With HSE06 on r2SCAN geometries, we obtain for a Zn atom (bonded to 4 O; 2.68 Å from the defect) at interstitial H (charge -1; as H on metal; nearest metals In at 1.8 Å, In at 1.9 Å, Zn at 2.7 Å, Zn at 3.4 Å and In at 3.4 Å) in a-InGaZnO (In:Ga:Zn = 5:1:3) (remark: such values missed their lab check; a learned potential made the glass; usually not the lowest form at this charge; includes a lasting rearrangement of the glass) an electric quadrupole interaction constant C_Q(⁶⁷Zn) of 17.9 MHz.
With LAK on r2SCAN geometries, we obtain for a Zn atom (bonded to 4 O; 3.20 Å from the defect) at an O vacancy (charge +2; the missing O was bonded to 1 In, 1 Ga and 1 Zn; nearest metals In at 2.2 Å, Ga at 2.3 Å, Zn at 2.4 Å, Zn at 3.2 Å and Zn at 3.3 Å) in amorphous In-Ga-Zn oxide (In:Ga:Zn = 1:1:2) (remark: such values missed their lab check; a learned potential made the glass; the sign means little, as η is near 1) an electric quadrupole interaction constant C_Q(⁶⁷Zn) of 31.9 MHz.
With HSE06 on r2SCAN geometries, we obtain for a Zn atom (bonded to 4 O at 1.90 to 2.07 Å) in amorphous In-Ga-Zn oxide (In:Ga:Zn = 2:1:1) (defect-free, quenched sample 8) (remark: such values missed their lab check; a learned potential made the glass) an electric quadrupole interaction constant C_Q(⁶⁷Zn) of 21.1 MHz.
With LAK on r2SCAN geometries, we obtain for a Zn atom (bonded to 4 O; 2.37 Å from the defect) (the lower in coupling of 2 such) at interstitial H (charge -1; as H on metal; nearest metals Zn at 1.6 Å, Zn at 2.4 Å, Zn at 2.4 Å, Zn at 2.7 Å and Zn at 3.2 Å) in a-InZnO (In:Zn = 1:3) (remark: such values missed their lab check; a learned potential made the glass; usually not the lowest form at this charge; includes a lasting rearrangement of the glass) an electric quadrupole interaction constant C_Q(⁶⁷Zn) of -18.7 MHz.
With r2SCAN, we obtain for a Zn atom (bonded to 4 O at 1.95 to 2.04 Å) in a-InZnO (In:Zn = 1:5) (defect-free, quenched sample 3) (remark: such values missed their lab check; a learned potential made the glass) an electric quadrupole interaction constant C_Q(⁶⁷Zn) of 16.0 MHz and an electric-field-gradient (EFG) asymmetry η of 0.18.
Calculations on a Zn atom (bonded to 4 O; 3.98 Å from the defect) at an O vacancy holding two H (charge +2; as one H on metal and a hydroxyl; the missing O was bonded to 1 Ga and 3 Zn; nearest metals Ga at 1.7 Å, Zn at 2.3 Å, Zn at 2.8 Å, Zn at 3.0 Å and Zn at 3.4 Å) in amorphous Ga-Zn oxide (Ga:Zn = 1:2) with r2SCAN (remark: such values missed their lab check; a learned potential made the glass) yield an electric quadrupole interaction constant C_Q(⁶⁷Zn) of -26.9 MHz and an electric-field-gradient (EFG) asymmetry η of 0.39.
With HSE06 on r2SCAN geometries, we obtain for a Zn atom (bonded to 4 O; 2.09 Å from the defect) at an O vacancy holding one H (charge +1; as H on metal; the missing O was bonded to 5 Zn; nearest metals Zn at 1.9 Å, Zn at 2.0 Å, Zn at 2.1 Å, Zn at 2.4 Å and Zn at 2.5 Å) in a-InZnO (In:Zn = 1:2) (remark: such values missed their lab check; a learned potential made the glass) an electric quadrupole interaction constant C_Q(⁶⁷Zn) of 23.2 MHz.
With HSE06 on r2SCAN geometries, we obtain for a Zn atom (bonded to 4 O at 1.96 to 2.04 Å) (the higher in coupling of 2 such) in a-GaZnO (Ga:Zn = 1:5) (defect-free, quenched sample 5) (remark: such values missed their lab check; a learned potential made the glass) an electric quadrupole interaction constant C_Q(⁶⁷Zn) of 42.5 MHz.